At the r2SCAN level, an ordered alloy with C on 1 of 8 N sites in TiN [Fm-3m] (neutral Ti8N7C cell of symmetry Fm-3m, in tension along [100], other stresses relaxed) shows a transverse strain ε⊥ orthogonal to [010] and the load under an applied tensile strain of 15% of -2.2 %, a transverse strain ε⊥ orthogonal to [010] and the load under an applied tensile strain of 17.5% of -2.5 % and a transverse strain ε⊥ orthogonal to [010] and the load under an applied tensile strain of 20% of -2.8 %.